binary-encounter-Bethe (BEB) theory on Hartree-Fock orbitals with an ωB97M-V threshold gives gaseous Hf(OMe)4(thf) (name: tetramethoxo(tetrahydrofuran)hafnium) (remark: not checked against measurements) a maximum total electron-impact ionization cross section of 32.5 Å² and an electron kinetic energy at the ionisation cross-section peak (E_peak) of 84 eV. G0W0@ωB97X-D3(BJ)//ωB97X-D3(BJ) predicts that gaseous Hnacnac (name: N,N'-dimethyl-2,4-pentanediimine (enamine)) has a binding energy of occupied level 1, counted from the highest, with levels of like energy grouped of 7.2 eV, a binding energy of occupied level 2, counted from the highest, with levels of like energy grouped of 8.9 eV, a binding energy of occupied level 3, counted from the highest, with levels of like energy grouped of 9.9 eV, a binding energy of occupied level 4, counted from the highest, with levels of like energy grouped of 11.5 eV, a binding energy of occupied level 5, counted from the highest, with levels of like energy grouped of 12.3 eV and a binding energy of occupied level 6, counted from the highest, with levels of like energy grouped of 13.0 eV. RPBE ΔSCF on r2SCAN+rVV10 geometries predicts that a surface Pd atom (bonded to 9 Pd, and to Si of the adsorbate; 0.1 Å above the adsorbate-free surface's top heavy atom) beside reacted SiHMe3 (split into C3H9Si (on Pd) and H (on Pd)) on clean (111) surface of palladium (coverage 0.95 per nm²) (remark: its lab check passed, but had no case like this; other products may be lower) has a Pd 3d5/2 binding energy (referenced to the Fermi level, calibrated to one measured line) of 335.83 eV and a Pd 3d5/2 core-level shift with respect to the substrate line of 0.75 eV. r2SCAN gives the nitrogen vacancy with an added hydrogen atom near the interface of Si3N4 deposited on the polar faces of Al0.25Ga0.75N (1.4 Å into the amorphous Si3N4 from interface 2, the N face, (000-1), of Al0.25Ga0.75N against Si3N4) (remark: one site in one model; the passivant doesn't stay bonded at the defect; binding against interstitial H probably comes from the glass's unlike sites, not an attraction; its depth differs with its charge; not checked against measurements) an E_bind(H) referenced to H interstitial 5.7 Å deep in a-Si3N4, EF = (EV + EC)/2 of Al0.25Ga0.75N, positive for binding of 1.25 eV. r2SCAN+rVV10 predicts that a wurtzite Al0.67Sc0.33N(0001) film sandwiched between two Mo(110) electrodes under short-circuit boundary conditions (8 cation planes thick, ordered alloy with zigzag chains of the rarer cation, bcc Mo strained to fit the film, single domain, with Ti in place of the metal of the electrode's first plane at its top interface) (remark: not checked against measurements; an interface reacted; an energy is sensitive to the k-mesh) has an energy per unit area for upward polarization relative to downward of 0.99 J/m². binary-encounter-Bethe (BEB) theory on G0W0 levels//ωB97X-D3(BJ) predicts that gaseous CoCp(NH3) (name: ammine(cyclopentadienyl)cobalt) (remark: not checked against measurements) has a total electron impact ionisation cross-section at 50 eV of 20.6 Å², a total electron impact ionisation cross-section at 70 eV of 21.9 Å², a total electron impact ionisation cross-section at 100 eV of 21.6 Å², a total electron impact ionisation cross-section at 200 eV of 17.9 Å², a total electron impact ionisation cross-section at 500 eV of 11.1 Å² and a total electron impact ionisation cross-section at 1000 eV of 6.89 Å². r2SCAN+rVV10//rev-vdW-DF2 predicts that the sublimation In2(dmae)2(Me)4(s) → In2(dmae)2(Me)4(g) (molecular crystal, space group Pna21) (remark: the same calculation in rev-vdW-DF2 missed its lab check on differences between like compounds) has an energy of sublimation in the static-lattice approximation of 127.3 kJ mol⁻¹ and an enthalpy of sublimation at 298 K of 122.8 kJ mol⁻¹. rev-vdW-DF2 on r2SCAN+rVV10 geometries predicts that one N2 molecule in La2Si2O7 glass (remark: not checked against measurements; a learned potential made the glass; in some cells a lower site may be missing) has a binding energy at the deepest site in the host (free gas as zero, negative if bound, median across 5 cells) of 0.32 eV. RPBE//r2SCAN+rVV10 predicts that the etch step (*Si)SiF3 + Br(g) → *Si• + SiBrF3(g) (Br• breaking the last Si-Si back bond; once the site has reacted with 2 F2) on Si(110) with every top Si atom bearing a single F (1.25 nm² cell) (remark: not checked against measurements; without the halogen atom's spin-orbit coupling) has an adsorption energy of the unreacted molecule (negative = exothermic) of 0.04 eV, a ΔE_rxn (separated reactants → separated products) of -3.97 eV and a reaction energy before product desorption, relative to the separated reactants of -3.42 eV. RPBE ΔSCF on r2SCAN+rVV10 geometries predicts that a C atom (bonded to O and Co, and to 3 W of the surface; one of 2 alike) of intact adsorbed CoCp(CO)2 on bare W(110) (coverage 0.88 per nm²) (remark: not checked against measurements; at best metastable, as a reacted form is lower) has a vacuum-referenced C 1s binding-energy shift ΔEb (adsorbate-free work function φ added) from C attached to O and Co in gaseous (η⁵-C₅H₅)Co(CO)₂ of -3.21 eV. LDA on r2SCAN+rVV10 geometries gives a free-standing (101) film of 6 cation layers cut from anatase (I41/amd) TiO2 (2×1 cell, bare, doped with 2 La for Ti and 1 O vacancy per 39 Å² cell, dopants in the second cation layer) (remark: the same calculation in r2SCAN+rVV10 missed its lab check) a segregation energy relative to the film center (negative if favorable) of -0.151 eV per La. harmonic transition-state theory on RPBE//rev-vdW-DF2 predicts that the reaction Ru(chd)(CO)3* → Ru(chd)(CO)2* + CO* on Al-terminated RuAl(100) precovered with 22.3 Ru per nm² (1.61 nm² cell, chd: 1,3-cyclohexadiene) (remark: the barrier may be too high, as the path starts above the reactants' lowest state; the search may have missed a lower arrangement of the layer; may be too fast, as any rise to the separated fragments isn't counted) has a reactive sticking coefficient at 300 °C (log10) of 0.0. HSE06-D3(BJ)//r2SCAN+rVV10 with a CCSD(T) cluster correction predicts that the etch step (*N)Si(OH)3 + H2O(g) + H2O(g) → *NH + H2O(g) + Si(OH)4(g) (H2O breaking the last Si-N back bond, with a second H2O as the proton's relay; once the site has reacted with 2 H2O; the site also has a dative bond to *NH2) on (10-10) surface of β-Si3N4 terminated by NH2 (4.5 nm⁻²) and NH (4.5 nm⁻²) (1.32 nm² cell) (remark: not checked against measurements) has an energy of co-adsorption of both molecules prior to reaction (exothermic negative) of -1.27 eV, a ΔE (separated reactants → separated products) of -0.16 eV, an energy of the adsorbed products relative to the separated reactants of -1.68 eV and a desorption energy E_des of both gas-phase products of 1.52 eV. LAK ΔSCF on r2SCAN geometries gives the O atom (of those within 4 Å) whose 1s level changes most at interstitial H (charge -1) in amorphous Ga-Zn-O with Ga:Zn = 1:5 (remark: not checked against measurements; a learned potential made the glass; without the cell's charged background, about 0.2 eV higher per unit of positive charge; some sites include a lasting rearrangement of the glass; most sites probably have a lower form) an O 1s core-level shift (CLS) averaged over 27 sites and referenced to the mean O binding energy in the defect-free film of -0.34 eV, an O 1s chemical shift with respect to the average O 1s binding energy in the defect-free film, lowest of 27 sites of -1.03 eV, a XPS binding-energy shift of O 1s from the oxygen average in the defect-free film (highest value among 27 sites) of 0.72 eV, an O 1s XPS binding energy shift from the oxygen average of the defect-free film, mean of the 7 sites coordinated to 1 Ga and 3 Zn of 0.11 eV, a mean O 1s binding energy of the 6 sites bound to 3 Zn minus that of all O atoms in the defect-free film of -0.79 eV and a mean O 1s binding energy of the 9 sites bound to 4 Zn minus that of all O atoms in the defect-free film of -0.49 eV. optB88-vdW//rev-vdW-DF2 predicts that CF3CO(ads) on N-precovered Ir(111) with an N areal density of 3.9 × 10^14 cm⁻² (1.03 nm² cell) (remark: the same calculation in rev-vdW-DF2 missed its lab check on clean surfaces) has a reaction energy of formation from gaseous H2O, CH4, HF and H2 of 3.82 eV and a change in adsorbate binding energy from the clean surface (positive = weakened, negative = strengthened) of 0.33 eV. r2SCAN+rVV10 gives a neutral Al atom on Si's site in clean As-terminated Si(001)-(2×1) (2.36 nm² cell) an average bond length between Al in the second atomic layer and its host neighbors of 2.48 Å, a mean Al–host bond length in the third atomic layer (between the dimer rows) of 2.46 Å, a mean aluminum–host bond length in the fourth atomic layer between the dimer rows of 2.45 Å, an average Al–host bond length, fourth atomic layer, beneath a dimer row of 2.40 Å, a d_avg of the Al–host bonds with Al in atomic layer 6 of 2.42 Å and an average length of the Al–host bonds in the ninth atomic layer of 2.42 Å. RPBE predicts that P diffusing along a symmetric Σ5 (310)[001] tilt boundary in BCC molybdenum (remark: the same calculation in r2SCAN missed its lab check) has an Em of the P interstitial/interstitialcy along [001] of 1.63 eV and an Em of the P interstitial/interstitialcy along [1-30] of 1.63 eV. r2SCAN predicts that a Co-for-In substitution (Co_In) in cubic indium(III) oxide (on the In site with 6 O neighbours at a mean 2.18 Å, net spin 3 μB at charge +1 and 4 μB at charge 0, in a metastable form at charge +1) (remark: a lower electronic state was found; the spin is unsure; from an extrapolated curve; such barriers missed their lab check, and real ones can be far lower) has a classical activation energy for electron capture at charge +1, from the CC diagram of 0.00 eV. optB88-vdW//rev-vdW-DF2 predicts that HI adsorbed on Si-terminated tetragonal WSi2(112) precovered with 14.5 F per nm² (1.24 nm² cell) (remark: the same calculation in rev-vdW-DF2 missed its lab check on clean surfaces; the surface itself rearranges; the layer rearranges into a lower form than its reference; the layer has a lower arrangement that the search missed; may include a further rebuilding of the surface) has an E_ads (negative if bound) of -0.32 eV. HSE06 (relaxed in HSE06) + transition-state theory with r2SCAN prefactors predicts that an O vacancy in amorphous Ga2O3 (180-atom sample no. 4) (remark: a learned potential made the glass; not checked against measurements; corrected for the glass's own relaxation; a lower path may be missing) has a lg(D0 / cm² s⁻¹), charge state +2, Arrhenius fit over 100–400 °C of -1.5. PBEsol on r2SCAN geometries predicts that the Zn interstitial (Zn_i) in Mo3Si (trimolybdenum silicide) (Pm-3n) (remark: not checked against measurements) has a solution energy of Zn relative to bulk Zn of 5.99 eV. ωB97X-D3(BJ) predicts that the gas-phase reaction MoH2Cp2 + Si(CH3)(OSiH3)3 → MoH2(CH3)Cp + Si(OSiH3)3(cyclo[CHCHCHCHCH]) (second reactant: a molecular model of a methyl; surface modeled: a low-k organosilicate) has a ΔSTS (298 K, 1 bar, singlet, step 2 of 2, vs. separated reactants) of -225.1 J/(mol K) and a zero-point energy contribution to the transition-state enthalpy relative to the separated reactants (singlet pathway, step 2 of 2) of 8.2 kJ mol⁻¹. r2SCAN predicts that the Σ3 (111)[1-10] symmetric tilt CSL boundary in CsCl-type NiAl with Al substituted by Ta (one solute atom per 0.57 nm²) (remark: not checked against measurements) has a solute binding energy at the most stable site relative to a substitutional site in bulk NiAl, negative if bound of -0.72 eV. RPBE//rev-vdW-DF2 predicts that cyclo[C(CH3)(CHC(CH3)(O))OSi] adsorbed on Rh(100) (remark: the same calculation in rev-vdW-DF2 missed its lab check) has a reaction energy of formation from gaseous CH4, H2O, SiH4 and H2 of 4.06 eV.